First-principles data

Q: What does r²SCAN+rVV10 give for interstitial N (N$_{\mathrm{i}}$) in rock-salt lead sulfide?
A: The Bader charge on N for defect charge state q = 0 is -1.29 e and the Bader charge on N for defect charge state q = -1 is -1.31 e.